Calculated properties

At the HSE level, near-interface H interstitial in the m-HfO2(001)/a-SiO2 stack (0.6 Å into the monoclinic HfO2 from interface 2, bonded to 1 O at charge +2, bonded to 1 Hf + 1 Si at charge -1) (remark: one site in one model; shallow levels aren't counted; its depth differs with its charge) shows a stable charge state (E_F at VBM of monoclinic HfO2) of 1 e and a thermodynamically stable charge q with E_F at E_C of monoclinic HfO2 of -1 e.